First-principles data

With PET-OMat-S+D3(BJ) (machine-learned potential), we obtain for Pb substituting for In in InGa3Se2S2 (P3m1) (1 in 4) a substitution energy of 1.29 eV.

Calculations on Co substituting for Ni in pyrite-type NiS2 (Pa-3) (1 in 8) with revTPSS (remark: doubtful: it includes the strain energy of another functional's geometry) yield a substitution energy of -0.35 eV.

Calculations on Cd_In in indium aluminum antimonide (InAlSb₂) (R3m, No. 160) (1 out of 7) with r²SCAN (remark: doubtful: it includes the strain energy of another functional's geometry) yield a substitution energy of 0.62 eV.

With PET-OMat-S (machine-learned potential), we obtain for N substituting for S in PaSO (F-43m) (1 in 8) a substitution energy of -3.40 eV.